Computed values

Calculations on CoNi2Pt3Cu6 (space group C2/m) with DFT-HSE06 yield a net moment of 0.33 μB/atom.
With DFT-r2SCAN, we obtain for Zn3PbSSe3 (space group Pmm2) a lattice constant a of 4.036 Å, a lattice constant b of 8.882 Å, a lattice constant c of 5.626 Å, a density of 5.535 g/cm³ and a mean distance to the nearest neighbour of 2.491 Å.
With DFT-PBEsol, we obtain for Cr4MnCaSe8 (space group F-43m) ([111] axis strained uniaxially by -0.5%) a largest spin moment on one atom of 4.195 μB, an energy relative to the unstrained cell of 0.092 meV/atom and a uniaxial stress, positive in tension of -0.265 GPa.
Calculations on RhNiP (space group P4/nmm) with DFT-r2SCAN yield a phonon-limited resistivity at 300 K of 19.4 μΩ cm.